Simulation summary

huntite-type NdCr$_3$(BO$_3$)$_4$ by r2SCAN+U (remark: 4f moments left out) -> net moment 0.45 μB per atom
N2 O1 Sr3 Zn1 [P4/mmm, tetragonal] by r2SCAN -> net moment 0.00 μB per atom